DFT results

Crystal & Space group & System & Functional & Remark & Conduction-band effective mass [m₀] \\
\hline
cubic perovskite calcium titanate & - & - & PBE & - & 0.55 \\
MgSnTa2O8 & Amm2 & -1% biaxial strain in the (010) plane & r2SCAN & - & 1.03 \\
ordered Ga$_{0.5}$Al$_{0.5}$N & Pmn2$_{1}$, No. 31 & +1.6% biaxial strain in the (001) plane & LDA & - & 0.24 \\
InPS$_{2}$Te$_{2}$ & C2, No. 5 & -3% biaxial strain in the (001) plane & PBE+D3(BJ) & - & 0.41 \\
BaPbTi$_{2}$O$_{6}$ & Pmm2, No. 25 & +3% biaxial strain in the (100) plane & PBE & doubtful & 0.96 \\
GeSi5N8 & Pm & - & PBE+D3(BJ) & - & 0.52 \\
Hf$_{2}$SnSiO$_{8}$ & I$\bar{4}$m2, No. 119 & - & LAK & - & 0.57 \\
orthorhombic lanthanum dititanate & Cmc2$_{1}$, No. 36 & -2.4% uniaxial strain along [010] & PBEsol & - & 1.39 \\